Calculated properties

| Compound | Symmetry | System | Theory | Remark | Result |
|---|---|---|---|---|---|
| V2IrC | R3m, No. 160 | (11-20) facet, slab thickness = 7.1 Å | DFT-r2SCAN | - | work function φ 4.2 eV |
| Mo2GaB | P6_3/mmc, No. 194 | neutral missing molybdenum atom (VMo), 32 atoms per supercell, pure elements as reference | LAK | doubtful: it includes the strain energy of another functional's geometry | formation enthalpy 2.4 eV |
| MgRuGa | Amm2, No. 38 | (100) facet, slab thickness = 10.5 Å | DFT-r2SCAN | - | density of states N(E) averaged over approximately EF ± 0.2 eV 0.507 states/eV per atom |
| AuZn4Ga | P4/mmm, No. 123 | silicon substitutional on gallium (SiGa), 1 in every 4 substituted | SevenNet-0 (machine-learned potential) | - | substitution energy E_sub 0.6 eV |
| NaCl-type InAs | - | lithium substitutional on indium (LiIn), 1 in every 16 substituted | DFT-HSE06 | - | density of states N(E) averaged over approximately EF ± 0.4 eV 0.430 states/eV per atom |
| RbPt2S3 | R-3m | - | DFT-HSE06 | - | average electron effective mass 0.50 m0 |
| Sr3VSi2O8 | P-3m1, No. 164 | phosphorus substitutional on silicon (P_{Si}), 1 in every 6 substituted | r2SCAN+D3(BJ)-ATM | - | largest on-site spin moment 2.484 μB |
| SrCa3Sc2Ag8Ge6 | Fmm2 | - | PET-MAD-S 1.6 (machine-learned potential) | - | GH 25.40 GPa; E_Hill 67.45 GPa; highest Gamma-point phonon wavenumber of the calculated cell 222.1 cm⁻¹; excess enthalpy over a mechanical mixture of P-4m2 Ca2ScAg4Ge3 and P-4m2 Sr2ScAg4Ge3 2.380 meV per atom; Poisson's ratio (Voigt–Reuss–Hill average) 0.328; longitudinal sound speed in the polycrystalline material 4.008 km s⁻¹ |
| Hf3Au5 | P4/mmm, No. 123 | (110) facet, slab thickness = 9.9 Å | r2SCAN+rVV10 | doubtful: it includes the strain energy of another functional's geometry | E_surf 1.6 J m-2 |
| HfMo2N3 | P6_322, No. 182 | (10-10) facet, slab thickness = 13.0 Å | HISS | - | calculated bandgap 0.0 eV |
| InAlSb2 | P-4m2, No. 115 | neutral missing indium atom (VIn), 32 atoms per supercell, pure elements as reference | DFT-PBEsol | - | formation enthalpy 2.2 eV |
| KTlCl2 | Fm-3m | (110) surface, 10.6 Å film | DFT-PBEsol | - | E_surf 0.2 J m-2 |
| NiCuZnAl | P4mm, No. 99 | (110) facet, slab thickness = 4.1 Å | DFT (LDA) | - | density of states N(E) averaged over approximately EF ± 0.2 eV 0.600 states/eV per atom |
| In3AlN4 | Pm, No. 6 | boron substitutional on aluminum (BAl) (site 1 of 2), 1 in every 4 substituted | DFT-r2SCAN | - | lattice parameter a 5.487 angstrom; b 3.456 angstrom; unit cell dimension c 11.85 angstrom; average distance from the impurity site to the 4 nearest atoms 1.857 angstrom; atomic volume change ΔΩ/Ω0 -0.878 % |
| TaV3Mn4Co8 | Pm-3m | - | DFT-PBEsol | - | density of states N(E) averaged over approximately EF ± 0.4 eV 0.863 states/eV per atom; spin polarisation in the vicinity of the Fermi level 25.96 %; largest on-site spin moment 3.046 μB; excess enthalpy over a mechanical mixture of Fm-3m TaMnCo2 and Fm-3m VMnCo2 5.175 meV per atom |
| WSnS4 | Pmmn, No. 59 | - | r2SCAN+rVV10+SOC | - | density of states N(E) averaged over approximately EF ± 0.4 eV 0.316 states/eV per atom |